Computed values

barium actinium iron oxide (BaAcFeO4) (I4mm, no. 107)
functional: r2SCAN+U
DOS effective mass md* of the conduction band: 11 m0
CB effective density of states at 300 K: 9.2e+20 cm⁻³
ΔE to next CB (same spin): 0.00 eV
hole mass: 1.2 m0
hole DOS effective mass: 4.4 m0
effective density of states in the valence band at 300 K: 2.3e+20 cm⁻³

AcH2At (P-3m1, no. 164)
functional: r2SCAN+rVV10
DOS effective mass md* of the conduction band: 1.2 m0
CB effective density of states at 300 K: 3.2e+19 cm⁻³
ΔE to next CB: 1.48 eV
hole mass: 1.3 m0
hole DOS effective mass: 3.0 m0
effective density of states in the valence band at 300 K: 1.3e+20 cm⁻³

Sr2BiInSe5 (Cmc21)
functional: r2SCAN+rVV10
DOS effective mass md* of the conduction band: 0.26 m0
CB effective density of states at 300 K: 3.4e+18 cm⁻³
ΔE to next CB: 0.41 eV
hole mass: 0.65 m0
hole DOS effective mass: 1.2 m0
effective density of states in the valence band at 300 K: 3.5e+19 cm⁻³

palladium hafnium fluoride (PdHfF6) (R-3, no. 148)
functional: r2SCAN
DOS effective mass md* of the conduction band: 29 m0
CB effective density of states at 300 K: 3.8e+21 cm⁻³
ΔE to next CB (same spin): 0.00 eV
hole mass: 15 m0
hole DOS effective mass: 15 m0
effective density of states in the valence band at 300 K: 1.4e+21 cm⁻³

KZnSeF (P63mc)
functional: r2SCAN
DOS effective mass md* of the conduction band: 0.27 m0
CB effective density of states at 300 K: 3.5e+18 cm⁻³
ΔE to next CB: 0.27 eV
hole mass: 0.83 m0
hole DOS effective mass: 2.9 m0
effective density of states in the valence band at 300 K: 1.2e+20 cm⁻³

strontium iridium niobium oxide (Sr2IrNbO6) (C2/m, no. 12)
functional: r2SCAN
DOS effective mass md* of the conduction band: 2.3 m0
CB effective density of states at 300 K: 8.5e+19 cm⁻³
ΔE to next CB: 0.19 eV
hole mass: 2.2 m0
hole DOS effective mass: 7.6 m0
effective density of states in the valence band at 300 K: 5.2e+20 cm⁻³

rubidium magnesium tin chloride (Rb4Mg3SnCl12) (Im-3m, no. 229)
functional: r2SCAN+rVV10
DOS effective mass md* of the conduction band: 5.8 m0
CB effective density of states at 300 K: 3.5e+20 cm⁻³
ΔE to next CB: 0.00 eV
hole mass: 2.7 m0
hole DOS effective mass: 2.6 m0
effective density of states in the valence band at 300 K: 1.1e+20 cm⁻³

C11H10O4 (P-1, no. 2)
functional: r2SCAN+rVV10
DOS effective mass md* of the conduction band: 10 m0
CB effective density of states at 300 K: 7.9e+20 cm⁻³
ΔE to next CB: 0.11 eV
hole mass: 8.3 m0
hole DOS effective mass: 8.7 m0
effective density of states in the valence band at 300 K: 6.5e+20 cm⁻³

strontium gallium oxide (SrGa2O4) (Ama2, no. 40)
functional: r2SCAN
DOS effective mass md* of the conduction band: 0.38 m0
CB effective density of states at 300 K: 5.9e+18 cm⁻³
ΔE to next CB: 1.98 eV
hole mass: 1.7 m0
hole DOS effective mass: 1.8 m0
effective density of states in the valence band at 300 K: 6.2e+19 cm⁻³

strontium chromium americium oxide (Sr2CrAmO6) (P21/c, no. 14)
functional: r2SCAN+U
DOS effective mass md* of the conduction band: 6.2 m0
CB effective density of states at 300 K: 3.9e+20 cm⁻³
ΔE to next CB (same spin): 0.00 eV
energy of the opposite-spin conduction band minimum above the CBM: 1.78 eV
hole mass: 6.8 m0
hole DOS effective mass: 4.4 m0

Li2Al(CO3)(PO4) (P21/m, no. 11)
functional: r2SCAN
DOS effective mass md* of the conduction band: 16 m0
CB effective density of states at 300 K: 1.6e+21 cm⁻³
ΔE to next CB: 0.00 eV
hole mass: 5.5 m0
hole DOS effective mass: 7.7 m0
effective density of states in the valence band at 300 K: 5.4e+20 cm⁻³

C20H30N4O10 (P-1, no. 2)
functional: r2SCAN+rVV10
DOS effective mass md* of the conduction band: 6.7 m0
CB effective density of states at 300 K: 4.4e+20 cm⁻³
ΔE to next CB: 0.01 eV
hole DOS effective mass: 19 m0
effective density of states in the valence band at 300 K: 2e+21 cm⁻³
splitting of the top two valence bands: 0.23 eV

La4Al6O15 (C2/c)
functional: r2SCAN
DOS effective mass md* of the conduction band: 0.60 m0
CB effective density of states at 300 K: 1.2e+19 cm⁻³
ΔE to next CB: 0.05 eV
hole mass: 13 m0
hole DOS effective mass: 14 m0
effective density of states in the valence band at 300 K: 1.4e+21 cm⁻³

CsRe3S4Br2 (P21/c, no. 14)
functional: r2SCAN+rVV10
DOS effective mass md* of the conduction band: 3.1 m0
CB effective density of states at 300 K: 1.4e+20 cm⁻³
ΔE to next CB: 0.00 eV
hole mass: 5.7 m0
hole DOS effective mass: 12 m0
effective density of states in the valence band at 300 K: 1.1e+21 cm⁻³

LaMo2O7F (P2/c, no. 13)
functional: r2SCAN
DOS effective mass md* of the conduction band: 6.0 m0
CB effective density of states at 300 K: 3.7e+20 cm⁻³
ΔE to next CB: 0.10 eV
hole mass: 2.1 m0
hole DOS effective mass: 5.2 m0
effective density of states in the valence band at 300 K: 3e+20 cm⁻³

PuTaO4 (P2/c)
functional: r2SCAN
DOS effective mass md* of the conduction band: 17 m0
CB effective density of states at 300 K: 1.7e+21 cm⁻³
ΔE to next CB (same spin): 0.02 eV
hole mass: 36 m0
hole DOS effective mass: 16 m0
effective density of states in the valence band at 300 K: 1.6e+21 cm⁻³